Relaxed structures from a DFT study of an As vacancy near the interface of pseudomorphic In0.5Al0.5As on In0.5Ga0.5As(001)

They can include metastable forms and reference structures, such as a clean host or a free molecule. Learned potentials proposed many of the starting structures, and made any amorphous part.

A periodic cell (Al48As191Ga48In96, charge +1), relaxed in HSE06:
383
Lattice="11.8138 11.8138 0 -11.8138 11.8138 0 0 0 35.1779" pbc="T T T"
As -4.313 4.439 0.687
As 1.594 4.437 0.691
As -1.597 7.391 0.688
As 4.313 7.389 0.689
As -10.217 10.344 0.692
As -4.312 10.345 0.691
As 1.595 10.346 0.686
As 7.505 10.345 0.686
As -7.501 13.296 0.693
As -1.594 13.297 0.689
As 4.314 13.301 0.681
As 10.219 13.296 0.689
As -4.309 16.252 0.691
As 1.598 16.254 0.686
As -1.591 19.204 0.688
As 4.312 19.205 0.69
In 5.906 11.82 2.15
In -0.001 0.004 2.156
Ga -2.956 2.957 2.16
Ga 2.951 2.957 2.164
In -5.909 5.911 2.156
In -0.004 5.911 2.155
In 5.906 5.91 2.156
Ga -8.86 8.864 2.166
Ga -2.956 8.864 2.163
Ga 2.951 8.864 2.159
Ga 8.861 8.864 2.16
In -5.908 11.817 2.16
In -0.001 11.817 2.155
Ga -2.953 14.771 2.164
Ga 2.954 14.772 2.159
In 0.002 17.724 2.155
As -1.592 4.432 3.627
As 4.318 4.432 3.627
As -4.318 7.382 3.628
As 1.589 7.383 3.624
As -7.495 10.338 3.632
As -1.589 10.339 3.627
As 4.319 10.34 3.622
As 10.225 10.339 3.627
As -10.225 13.289 3.629
As -4.315 13.289 3.629
As 1.592 13.29 3.624
As 7.496 13.289 3.625
As -1.586 16.246 3.627
As 4.318 16.246 3.627
As -4.315 19.196 3.625
As 1.592 19.195 3.63
In -0.004 2.95 5.093
Ga -2.957 5.904 5.096
Ga 2.951 5.904 5.092
In -5.908 8.855 5.099
In -0.002 8.857 5.092
In 5.905 8.858 5.089
Ga -8.862 11.81 5.097
Ga -2.953 11.81 5.096
Ga 2.953 11.81 5.091
Ga 8.858 11.81 5.093
In -5.908 14.764 5.093
In 0.001 14.763 5.093
In 5.905 14.764 5.093
Ga -2.953 17.718 5.093
Ga 2.954 17.716 5.098
In -0.001 20.671 5.093
As -4.318 4.423 6.565
As 1.589 4.424 6.56
As -1.589 7.378 6.562
As 4.318 7.378 6.559
As -10.224 10.329 6.565
As -4.314 10.329 6.566
As 1.592 10.33 6.56
As 7.496 10.329 6.56
As -7.496 13.285 6.563
As -1.586 13.284 6.564
As 4.318 13.283 6.561
As 10.222 13.284 6.563
As -4.315 16.237 6.561
As 1.593 16.234 6.566
As -1.589 19.191 6.562
As 4.319 19.187 6.57
In -0.001 5.898 8.027
Ga -2.951 8.85 8.033
Ga 2.954 8.851 8.026
In -5.907 11.805 8.028
In 0.003 11.803 8.03
In 5.905 11.802 8.027
Ga -8.862 14.759 8.027
Ga -2.952 14.758 8.028
Ga 2.954 14.752 8.033
Ga 8.857 14.756 8.031
In -5.908 17.711 8.024
In -0.001 17.71 8.028
In 5.905 17.705 8.039
Ga -2.956 20.663 8.027
Ga 2.95 20.662 8.033
In -0.005 23.616 8.03
As -1.59 4.419 9.498
As 4.319 4.418 9.495
As -4.313 7.369 9.503
As 1.592 7.371 9.496
As -7.496 10.326 9.499
As -1.583 10.323 9.502
As 4.318 10.322 9.498
As 10.22 10.323 9.5
As -10.225 13.279 9.496
As -4.314 13.277 9.498
As 1.595 13.272 9.505
As 7.494 13.275 9.5
As -1.588 16.231 9.499
As 4.318 16.22 9.51
As -4.317 19.183 9.497
As 1.587 19.181 9.503
In -0.003 2.938 10.961
Ga -2.949 5.891 10.97
Ga 2.955 5.893 10.96
In -5.906 8.847 10.963
In 0.007 8.845 10.969
In 5.905 8.842 10.962
Ga -8.864 11.799 10.961
Ga -2.949 11.8 10.964
Ga 2.958 11.791 10.972
Ga 8.851 11.794 10.966
In 5.904 14.735 10.98
In -5.906 14.754 10.96
In 0.002 14.751 10.963
Ga -2.956 17.704 10.963
Ga 2.947 17.697 10.966
In -0.011 20.653 10.966
As -4.317 4.412 12.436
As 1.591 4.413 12.43
As -1.578 7.364 12.441
As 4.318 7.363 12.435
As -10.229 10.319 12.429
As -4.311 10.319 12.433
As 1.602 10.31 12.448
As 7.491 10.312 12.44
As -7.497 13.275 12.43
As -1.584 13.272 12.435
As 10.218 13.274 12.429
As -4.314 16.223 12.434
As 1.585 16.222 12.444
As -1.599 19.176 12.443
As 4.318 19.174 12.425
As 4.324 13.248 12.459
In 0.017 5.888 13.908
Ga -2.946 8.843 13.898
Ga 2.967 8.832 13.918
In -5.903 11.799 13.891
In 0.009 11.796 13.898
In 5.897 11.751 13.938
Ga -8.862 14.748 13.89
Ga -2.947 14.748 13.899
Ga 2.956 14.741 13.901
Ga 8.852 14.741 13.897
In -5.904 17.7 13.895
In -0.017 17.693 13.91
In 5.906 17.703 13.899
Ga -2.97 20.647 13.909
Ga 2.943 20.64 13.879
In -0.016 23.601 13.889
As -7.49 10.292 15.335
As -1.596 4.418 15.363
As 4.32 4.403 15.366
As -4.314 7.37 15.365
As 1.613 7.351 15.396
As 4.338 10.247 15.439
As -1.577 10.313 15.367
As 10.213 10.313 15.367
As -10.232 13.269 15.356
As -4.307 13.267 15.364
As 1.603 13.261 15.373
As 7.486 13.268 15.37
As -1.606 16.22 15.392
As 4.313 16.228 15.365
As -4.331 19.166 15.389
As 1.581 19.178 15.363
In -0.032 2.913 16.814
Ga -2.957 5.894 16.831
In -5.904 8.843 16.834
In 0.017 8.844 16.837
Ga -8.88 11.743 16.77
Ga -2.934 11.797 16.827
Ga 2.966 11.778 16.838
Ga 8.835 11.776 16.824
In 0.016 14.749 16.83
In -5.867 14.779 16.819
In 5.898 14.751 16.831
Ga 2.95 17.707 16.826
In -0.017 20.643 16.83
Ga 3.007 5.891 16.853
Ga -2.982 17.696 16.864
In 5.89 8.726 16.953
As -7.452 13.201 18.219
As -4.326 4.422 18.296
As 1.575 4.43 18.302
As -1.59 7.376 18.301
As -10.231 10.315 18.291
As -4.304 10.324 18.291
As 1.622 10.292 18.318
As 7.486 10.302 18.317
As -1.565 13.263 18.293
As 4.309 13.277 18.304
As 10.191 13.268 18.298
As 1.596 16.234 18.302
As -1.604 19.175 18.311
As 4.308 19.191 18.296
As -4.343 16.228 18.365
As 4.365 7.174 18.502
Al -9.119 14.433 19.442
Al -2.932 14.736 19.741
Al 8.827 14.748 19.75
In -0.05 23.574 19.742
In -0.048 5.877 19.788
Al 2.999 8.824 19.771
Al -2.953 8.856 19.761
In -5.868 11.794 19.79
In 0.028 11.797 19.764
In 5.901 11.802 19.765
Al 2.956 14.761 19.761
In 0 17.706 19.772
In 5.899 17.717 19.764
Al -2.985 20.626 19.767
Al 2.952 20.666 19.756
In -6.008 17.332 20.141
As -1.66 4.43 21.226
As -4.321 7.394 21.222
As 1.555 7.402 21.22
As -7.51 10.342 21.215
As 4.304 10.331 21.239
As 10.187 10.303 21.238
As -1.627 10.37 21.216
As -10.256 13.277 21.232
As 1.602 13.293 21.231
As 7.494 13.284 21.233
As -4.343 13.356 21.227
As -1.61 16.243 21.227
As 4.303 16.243 21.227
As -4.345 19.132 21.224
As 1.602 19.198 21.223
In -6.005 15.15 22.318
In -0.049 2.983 22.666
Al -2.988 5.927 22.702
In -5.913 8.874 22.692
In -0.051 8.917 22.714
In 5.95 8.883 22.664
Al 2.952 11.823 22.697
Al 8.861 11.819 22.691
Al -8.815 11.852 22.68
Al -2.985 11.863 22.686
In 0.001 14.783 22.685
In 5.9 14.771 22.694
Al 2.956 17.727 22.692
Al -2.933 17.751 22.711
In 0.028 20.691 22.692
Al 2.691 6.25 23.013
As -7.457 13.5 23.955
As -10.188 10.383 24.136
As -4.325 10.375 24.14
As -1.607 13.313 24.145
As -4.338 16.258 24.091
As -4.321 4.439 24.16
As 1.574 4.436 24.151
As -1.627 7.407 24.157
As 4.363 7.473 24.236
As 1.588 10.358 24.165
As 7.515 10.352 24.165
As 4.304 13.297 24.16
As 10.22 13.299 24.154
As 1.602 16.253 24.154
As -1.57 19.225 24.162
As 4.304 19.212 24.151
In -5.925 11.951 25.504
In 0.018 0.017 25.619
Al -2.957 2.967 25.615
In -5.917 5.924 25.625
In -0.036 5.951 25.646
Al -8.849 8.898 25.607
Al -2.979 8.899 25.622
In -0.017 11.845 25.625
In 5.909 11.831 25.623
Al -8.814 14.794 25.588
Al -2.979 14.794 25.584
Al 2.951 14.78 25.621
In -5.864 17.707 25.64
In 0.016 17.739 25.625
Al -2.934 20.691 25.621
Al 2.939 8.926 25.672
As -7.488 10.426 27.009
As -10.19 13.329 27.049
As -1.607 4.44 27.087
As 4.309 4.456 27.082
As -4.317 7.41 27.078
As 1.592 7.409 27.092
As -1.611 10.36 27.08
As 4.313 10.378 27.112
As 10.227 10.36 27.081
As -4.319 13.325 27.059
As 1.592 13.312 27.085
As 7.51 13.307 27.083
As -1.615 16.267 27.057
As 4.303 16.258 27.084
As -4.297 19.225 27.086
As 1.614 19.231 27.074
In 0.018 2.972 28.54
Al -2.963 5.934 28.547
In -5.918 8.923 28.508
Al -8.849 11.846 28.524
Al -2.969 11.842 28.535
Al 8.869 11.832 28.547
In -0.016 14.795 28.537
In 5.906 14.785 28.548
Al -2.946 17.74 28.546
Al 2.955 17.747 28.543
In 0.01 20.692 28.548
Al 2.952 5.927 28.553
In -0.016 8.889 28.558
In 5.911 8.877 28.557
Al 2.944 11.847 28.564
In -5.905 14.788 28.551
As -4.308 4.45 30.006
As 1.602 4.449 30.012
As -1.606 7.401 30.013
As 4.308 7.4 30.013
As -10.201 10.367 29.993
As -4.313 10.363 30.001
As 1.594 10.356 30.015
As 7.514 10.356 30.011
As -7.506 13.312 30.007
As -1.609 13.312 30
As 4.309 13.314 30.017
As 10.226 13.311 30.001
As -4.305 16.266 30.009
As 1.595 16.266 29.999
As -1.593 19.216 30.008
As 4.314 19.24 29.984
In 0.008 0.016 31.471
Al -2.949 2.97 31.47
Al 2.955 2.969 31.479
In -5.911 5.939 31.46
In -0.004 5.923 31.478
In 5.908 5.921 31.48
Al -8.857 8.885 31.466
Al -2.963 8.881 31.472
Al 2.949 8.876 31.479
Al 8.865 8.875 31.476
In -5.909 11.833 31.477
In -0.011 11.835 31.473
In 5.908 11.828 31.477
Al -2.956 14.784 31.476
Al 2.948 14.791 31.473
In 0.002 17.737 31.477
As -1.6 4.443 32.939
As 4.309 4.444 32.941
As -4.31 7.399 32.936
As 1.598 7.395 32.94
As 4.308 10.35 32.938
As -7.506 10.354 32.938
As -1.604 10.353 32.937
As 10.221 10.352 32.934
As -10.212 13.303 32.94
As -4.307 13.305 32.94
As 1.598 13.306 32.934
As 7.511 13.304 32.934
As -1.598 16.258 32.938
As 4.308 16.27 32.927
As -4.303 19.21 32.939
As 1.606 19.216 32.931
In -0.002 2.963 34.404
Al -2.958 5.919 34.404
Al 2.951 5.916 34.408
In -5.91 8.872 34.404
In -0.005 8.872 34.402
In 5.907 8.87 34.404
Al -8.861 11.824 34.408
Al -2.957 11.825 34.407
Al 2.951 11.826 34.402
Al 8.862 11.824 34.402
In -5.908 14.777 34.408
In -0.001 14.778 34.404
In 5.905 14.783 34.393
Al -2.952 17.73 34.407
Al 2.954 17.736 34.402
In 0.003 20.685 34.402

A periodic cell (Al48As191Ga48In96, net moment 1 μB), relaxed in HSE06:
383
Lattice="11.8138 11.8138 0 -11.8138 11.8138 0 0 0 35.1779" pbc="T T T"
As -4.315 4.437 0.683
As 1.594 4.436 0.689
As -1.597 7.39 0.686
As 4.311 7.389 0.687
As -10.219 10.342 0.689
As -4.314 10.344 0.69
As 1.593 10.345 0.685
As 7.503 10.344 0.684
As -7.502 13.294 0.691
As -1.597 13.296 0.689
As 4.311 13.3 0.679
As 10.218 13.295 0.686
As -4.312 16.25 0.69
As 1.595 16.253 0.685
As -1.593 19.203 0.686
As 4.311 19.203 0.688
In 5.905 11.821 2.148
In -0.001 0.004 2.154
Ga -2.956 2.957 2.157
Ga 2.952 2.956 2.163
In -5.909 5.91 2.154
In -0.003 5.911 2.154
In 5.906 5.911 2.155
Ga -8.861 8.863 2.164
Ga -2.956 8.864 2.162
Ga 2.952 8.865 2.158
Ga 8.86 8.864 2.159
In -5.908 11.816 2.16
In -0.002 11.818 2.155
Ga -2.954 14.77 2.164
Ga 2.953 14.772 2.158
In 0 17.725 2.155
As -1.59 4.431 3.624
As 4.319 4.431 3.626
As -4.317 7.381 3.627
As 1.591 7.383 3.624
As -7.494 10.336 3.631
As -1.588 10.338 3.627
As 4.32 10.34 3.621
As 10.226 10.338 3.626
As -10.223 13.288 3.628
As -4.315 13.288 3.63
As 1.592 13.29 3.624
As 7.497 13.289 3.624
As -1.586 16.245 3.628
As 4.319 16.245 3.627
As -4.315 19.197 3.625
As 1.592 19.195 3.63
In -0.001 2.951 5.094
Ga -2.953 5.904 5.096
Ga 2.954 5.905 5.094
In -5.906 8.855 5.101
In 0.001 8.858 5.094
In 5.907 8.86 5.091
Ga -8.86 11.81 5.098
Ga -2.951 11.81 5.099
Ga 2.955 11.811 5.093
Ga 8.861 11.812 5.094
In -5.906 14.765 5.096
In 0.003 14.765 5.097
In 5.908 14.765 5.095
Ga -2.952 17.719 5.095
Ga 2.956 17.716 5.1
In 0 20.672 5.096
As -4.314 4.424 6.565
As 1.593 4.425 6.562
As -1.585 7.377 6.563
As 4.321 7.379 6.56
As -10.221 10.33 6.567
As -4.311 10.329 6.568
As 1.595 10.331 6.562
As 7.499 10.332 6.562
As -7.493 13.285 6.564
As -1.583 13.284 6.566
As 4.321 13.283 6.563
As 10.226 13.285 6.564
As -4.313 16.238 6.564
As 1.596 16.235 6.57
As -1.587 19.192 6.565
As 4.322 19.188 6.572
In 0.004 5.899 8.033
Ga -2.946 8.85 8.037
Ga 2.958 8.852 8.031
In -5.903 11.806 8.034
In 0.006 11.804 8.036
In 5.909 11.805 8.033
Ga -8.857 14.76 8.032
Ga -2.949 14.759 8.034
Ga 2.96 14.753 8.038
Ga 8.863 14.759 8.034
In -5.905 17.714 8.031
In 0.002 17.713 8.034
In 5.911 17.707 8.043
Ga -2.953 20.666 8.033
Ga 2.955 20.664 8.037
In 0 23.619 8.035
As -1.582 4.418 9.502
As 4.323 4.42 9.5
As -4.305 7.369 9.507
As 1.598 7.372 9.5
As -7.491 10.326 9.503
As -1.578 10.322 9.506
As 4.323 10.323 9.502
As 10.225 10.326 9.504
As -10.219 13.281 9.501
As -4.31 13.279 9.502
As 1.599 13.273 9.508
As 7.501 13.279 9.503
As -1.586 16.233 9.503
As 4.328 16.22 9.513
As -4.314 19.186 9.501
As 1.592 19.185 9.506
In 0.007 2.942 10.973
Ga -2.939 5.891 10.977
Ga 2.96 5.894 10.971
In -5.899 8.847 10.969
In 0.014 8.844 10.978
In 5.909 8.844 10.973
Ga -8.857 11.802 10.97
Ga -2.945 11.799 10.97
Ga 2.963 11.792 10.98
Ga 8.86 11.801 10.974
In 5.917 14.742 10.991
In -5.901 14.755 10.969
In 0.005 14.752 10.969
Ga -2.953 17.707 10.972
Ga 2.956 17.699 10.969
In -0.003 20.66 10.975
As -4.297 4.411 12.449
As 1.601 4.415 12.441
As -1.567 7.359 12.449
As 4.325 7.363 12.444
As -10.222 10.325 12.437
As -4.305 10.319 12.437
As 7.497 10.321 12.443
As -7.489 13.276 12.438
As -1.58 13.273 12.439
As 10.23 13.277 12.437
As -4.313 16.228 12.442
As 1.591 16.226 12.443
As -1.594 19.182 12.445
As 4.326 19.173 12.428
As 1.61 10.308 12.455
As 4.329 13.256 12.459
Ga -2.93 2.937 13.922
In 0.024 5.885 13.93
Ga -2.938 8.84 13.903
Ga 2.971 8.826 13.935
In -5.897 11.797 13.902
In 0.014 11.795 13.903
In 5.905 11.764 13.941
Ga -2.946 14.749 13.907
Ga 2.959 14.747 13.906
Ga -8.848 14.754 13.911
In -5.906 17.696 13.917
In -0.009 17.698 13.912
In 5.917 17.703 13.904
Ga 2.956 20.644 13.887
Ga -2.961 20.657 13.915
In 0.001 23.615 13.907
As -7.486 10.295 15.345
As -1.547 4.398 15.407
As 4.328 4.403 15.391
As 1.626 7.338 15.417
As -4.299 7.361 15.369
As -1.569 10.31 15.369
As 4.34 10.265 15.434
As 10.224 10.321 15.372
As -10.216 13.275 15.372
As -4.305 13.269 15.371
As 1.602 13.269 15.375
As 7.497 13.278 15.372
As -1.601 16.227 15.387
As 4.319 16.232 15.368
As -4.326 19.178 15.388
As 1.588 19.183 15.363
Ga -2.932 5.887 16.837
In -5.898 8.834 16.829
In 0.022 8.836 16.843
Ga -8.857 11.763 16.799
Ga -2.933 11.791 16.828
Ga 2.965 11.788 16.841
Ga 8.856 11.799 16.829
In 0.009 14.752 16.835
In 5.908 14.758 16.837
Ga 2.952 17.712 16.831
In -0.005 20.651 16.838
In 0.063 2.935 16.901
Ga 2.99 5.861 16.908
In 5.901 8.754 16.946
In -5.882 14.746 16.854
Ga -2.979 17.702 16.862
As -4.313 4.424 18.301
As -1.562 7.355 18.315
As -10.224 10.32 18.295
As -4.286 10.297 18.285
As 1.616 10.306 18.318
As 7.5 10.324 18.312
As -7.472 13.206 18.258
As -1.579 13.272 18.296
As 4.312 13.286 18.305
As 10.215 13.28 18.303
As 1.592 16.24 18.303
As -1.603 19.186 18.308
As 4.309 19.193 18.3
As 1.711 4.351 18.423
As -4.345 16.242 18.351
As 4.366 7.224 18.48
Al -2.961 14.742 19.745
In 0.019 5.84 19.763
Al -2.938 8.84 19.761
Al 2.999 8.846 19.773
Al -8.86 8.861 19.765
In -5.862 11.782 19.751
In 0.017 11.806 19.762
In 5.911 11.815 19.765
Al 2.952 14.767 19.761
Al 8.85 14.755 19.757
In -0.01 17.709 19.774
In 5.905 17.718 19.762
Al -2.961 20.662 19.768
In -0.023 23.595 19.755
Al -8.712 14.605 19.858
In -5.957 17.455 20.108
As -1.626 4.432 21.227
As -4.317 7.39 21.226
As 1.554 7.422 21.219
As 10.2 10.323 21.237
As -7.514 10.353 21.218
As -1.645 10.385 21.215
As 4.306 10.351 21.239
As -10.246 13.25 21.232
As 1.594 13.301 21.23
As 7.502 13.293 21.235
As -4.396 13.375 21.215
As -1.627 16.248 21.221
As 4.302 16.247 21.227
As -4.302 19.194 21.237
As 1.596 19.197 21.223
In -6.297 15.118 22.051
In -0.021 2.95 22.654
Al -2.973 5.919 22.691
In -5.923 8.877 22.68
In -0.06 8.93 22.705
In 5.944 8.897 22.667
Al -8.86 11.836 22.703
Al 2.946 11.833 22.695
Al 8.866 11.822 22.694
Al -3.024 11.885 22.67
In -0.018 14.788 22.676
In 5.901 14.775 22.69
Al -2.986 17.716 22.72
Al 2.947 17.727 22.691
In -0.001 20.671 22.691
Al 2.692 6.265 23.006
As -7.483 13.48 23.956
As -4.467 16.171 23.961
As 1.579 4.44 24.14
As -4.336 10.376 24.134
As -1.633 13.321 24.133
As 4.301 19.208 24.15
As -4.315 4.44 24.157
As -1.628 7.411 24.152
As 4.363 7.48 24.237
As -10.212 10.343 24.15
As 1.579 10.368 24.162
As 7.513 10.359 24.17
As 4.301 13.304 24.16
As 10.22 13.304 24.159
As 1.589 16.252 24.151
As -1.602 19.199 24.157
In -5.943 11.952 25.492
Al -3.048 14.818 25.521
Al -2.957 2.967 25.614
In -5.917 5.923 25.616
In -0.032 5.949 25.631
Al -8.86 8.88 25.613
Al -2.986 8.901 25.61
Al 8.868 8.867 25.617
In -11.805 11.819 25.614
In 5.906 11.837 25.622
In -0.036 11.857 25.609
Al -8.82 14.785 25.581
Al 2.941 14.784 25.617
In -5.855 17.665 25.585
In -0.003 17.734 25.62
Al 2.933 8.932 25.664
As -7.498 10.418 27.007
As -10.201 13.322 27.047
As -4.33 13.327 27.041
As -1.653 16.257 27.027
As -1.606 4.445 27.083
As 4.302 4.458 27.069
As -4.321 7.41 27.073
As 1.588 7.41 27.086
As -1.619 10.363 27.073
As 4.306 10.383 27.109
As 10.215 10.352 27.08
As 1.578 13.314 27.078
As 7.507 13.31 27.086
As 4.299 16.259 27.08
As -4.318 19.203 27.064
As 1.601 19.214 27.078
In 0.012 2.968 28.533
Al -2.965 5.935 28.54
Al 2.95 5.925 28.542
In -5.926 8.922 28.501
In -0.022 8.891 28.545
In 5.903 8.864 28.537
Al -8.857 11.84 28.518
Al -2.982 11.847 28.52
Al 8.861 11.827 28.544
In -5.916 14.785 28.532
In -0.044 14.799 28.513
In 5.9 14.787 28.544
Al -2.961 17.734 28.529
Al 2.946 17.739 28.543
In 0 20.687 28.543
Al 2.933 11.85 28.557
As 1.598 4.447 30.006
As -4.31 4.45 30.004
As -1.609 7.403 30.008
As 4.301 7.399 30.008
As 7.503 10.346 30.001
As -10.208 10.36 29.991
As -4.319 10.362 29.994
As 1.587 10.356 30.01
As -7.513 13.309 30
As -1.62 13.311 29.993
As 4.301 13.314 30.014
As 10.219 13.308 29.999
As -4.315 16.26 30
As 1.578 16.257 29.99
As -1.606 19.208 30
As 4.307 19.236 29.982
In 0.003 0.013 31.465
Al -2.954 2.969 31.466
Al 2.951 2.966 31.472
In -5.915 5.939 31.455
In -0.006 5.922 31.469
In 5.903 5.918 31.471
Al -8.862 8.88 31.462
Al -2.967 8.882 31.466
Al 2.945 8.876 31.472
Al 8.858 8.87 31.468
In -5.915 11.832 31.468
In -0.019 11.837 31.464
In 5.902 11.824 31.466
Al -2.965 14.783 31.469
Al 2.937 14.789 31.466
In -0.007 17.734 31.468
As -1.602 4.443 32.935
As 4.305 4.442 32.938
As -4.312 7.398 32.933
As 1.595 7.394 32.937
As 4.303 10.349 32.935
As 10.215 10.349 32.929
As -7.509 10.351 32.935
As -1.608 10.353 32.933
As -10.215 13.3 32.937
As -4.313 13.302 32.937
As 1.591 13.303 32.932
As 7.506 13.301 32.929
As -1.605 16.256 32.934
As 4.302 16.268 32.922
As -4.309 19.207 32.936
As 1.599 19.211 32.928
In -0.002 2.962 34.4
Al -2.959 5.918 34.4
Al 2.95 5.915 34.404
In -5.912 8.872 34.401
In -0.008 8.873 34.397
In 5.904 8.869 34.399
Al -8.862 11.822 34.405
Al -2.96 11.824 34.404
Al 2.947 11.825 34.398
Al 8.859 11.823 34.397
In -5.911 14.776 34.404
In -0.006 14.778 34.401
In 5.901 14.782 34.386
Al -2.956 17.729 34.404
Al 2.95 17.734 34.399
In -0.001 20.683 34.397
